First-principles data

At the PET-OMAD-S (machine-learned potential) level, tetragonal RbLiWO4 (I-4, #82) shows a single-crystal elastic constant C44 of 7.94 GPa, a Poisson's ratio from the Hill-averaged bulk and shear moduli of 0.266, a polycrystalline longitudinal sound velocity of 2.816 km s⁻¹, a S-wave velocity of the polycrystalline material of 1.589 km s⁻¹ and an elastic-constant Debye temperature TD of 198.9 K.
According to MACE-MPA-0 (machine-learned potential), SrCa2SnO (P4/mmm) has a single-crystal elastic constant C44 of 42.61 GPa, a Poisson's ratio from the Hill-averaged bulk and shear moduli of 0.208, a polycrystalline longitudinal sound velocity of 5.175 km s⁻¹, a S-wave velocity of the polycrystalline material of 3.143 km s⁻¹ and an elastic-constant Debye temperature TD of 356.0 K.